{"formula": "the reactant complex of the gas-phase abstraction IrH(PF3)4 + H → Ir(PF3)4 + H2", "case": "doublet", "xc": "ωB97X-D3(BJ)", "Ir-H distance (bond that the reaction breaks) [Å]": 1.63, "Ir-H Mayer bond order (bond that the reaction breaks)": 0.72, "H-H distance (bond that the reaction forms) [Å]": 3.06, "H-H Mayer bond order (bond that the reaction forms)": 0.00}